First-principles data

According to r²SCAN, Mg4Sc4ZnCu [Cmmm] has a mean nearest-neighbour (NN) distance of zinc for a coordination number of 8 of 2.831 Å.
At the MACE-MPA-0 (machine-learned potential) level, Y4GeO8 [C2/m] shows a GH of 50.95 GPa, a Hill-averaged Young's modulus of 134.9 GPa, a Poisson's ratio (Voigt–Reuss–Hill average) of 0.324, a longitudinal wave speed cL in a polycrystal of 6.307 km/s, a speed of sound (shear waves, polycrystal) of 3.217 km/s and a Debye temperature derived from elastic moduli of 440.8 K.
At the PET-MAD-S 1.6 (machine-learned potential) level, CsNaCdS2 [P3m1] shows a formation energy from the elements of -1.16 eV per atom.
According to r²SCAN, NaSr2LaS4 [P2/m] has a formation energy from the elements of -2.29 eV per atom.
According to GW (G0W0@HSE06), Mg2CdZnTe2Se2 [Pmm2] has a theoretical electronic band gap of 2.72 eV.
According to rMS-RPBEl, LiCa2SbO [P4/mmm] has a formation energy from the elements of -1.63 eV per atom.
Experiment gives unstrained BP (zinc blende, F-43m) a band gap of 2.0 eV. At the rSCAN level, wurtzite BP [P63mc] (-1.6% uniaxial strain along [0001]) shows a theoretical electronic band gap of 1.25 eV.
At the GGA-PBEsol level, LuIrCoIn [F-43m] shows a stiffness matrix element C44 of 88.42 GPa, a Poisson's ratio (Voigt–Reuss–Hill average) of 0.313, a longitudinal wave speed cL in a polycrystal of 4.277 km/s, a speed of sound (shear waves, polycrystal) of 2.231 km/s and a Debye temperature derived from elastic moduli of 292.4 K.